amorphous InGaZnO4 (cooled at 3 K/ps), O atom (bonded to 1 In, 1 Ga and 2 Zn; 3.20 Å from the defect) at interstitial H (charge -1; as a hydroxyl; nearest metals Zn at 2.3 Å, Zn at 2.6 Å, Zn at 2.6 Å, In at 2.7 Å and Zn at 2.9 Å) by r2SCAN meta-GGA (remark: not checked against measurements; a learned potential made the glass; metals trap two of the electrons, and in HSE06 such forms are almost never as stable as charge +1; includes a lasting rearrangement of the glass; without the cell's charged background, about 0.2 eV higher per unit of positive charge; with the core hole its sign may differ) → O 1s binding energy shift in the initial-state approximation, relative to the O mean in the pristine film 0.32 eV, initial-state ΔBE(O 1s) vs. the same atom without the defect 0.30 eV